First-principles data

Compound & Space group & System & Theory & Energy per atom referenced to the R-3m-ordered phase with 40% unlike pairs [meV atom⁻¹] \\
\hline
Sc2InAlN4 & R-3m & R-3m order with 20% unlike pairs & PET-MAD-S 1.6 (machine-learned potential) & 0.118 \\